formula & system & theory & remark & intersite spread in the chemical shift of the Zn 2p photoelectron binding energy (1σ, restricted to the 8 sites where that atom is Zn) [eV] \\
\hline
a-InGaZnO (In:Ga:Zn = 4:2:3) & nearest metal to an H on metal at an O vacancy holding one H (charge -1; with two electrons trapped on metals) & LAK ΔSCF on r²SCAN geometries & not checked against measurements; a learned potential made the glass; most sites may ionize in a larger cell; most sites are probably less stable than at charge +1 & 0.19 \\